Computed values

Task: estimate the DFT (r2SCAN) result for Rb4SSe (space group P4/mmm, No. 123) ((001)-plane biaxial strain: -1%).
Answer: volume per atom 40.7 Å3/atom

Q: What does PET-OMat-S (machine-learned potential) give for In3CuRh2 (space group Cmmm, No. 65)?
A: The volume per atom is 17.1 Å3/atom.

Q: What does PET-MAD-S 1.6 (machine-learned potential) give for Ga4PN3 (space group P6_3mc, No. 186)?
A: The volume per atom is 13.3 Å3/atom.

Q: What does DFT (PBEsol) give for SnAuCu (space group I4/mmm, No. 139) ((001)-plane biaxial strain: +0.5%)?
A: The volume per atom is 17.8 Å3/atom.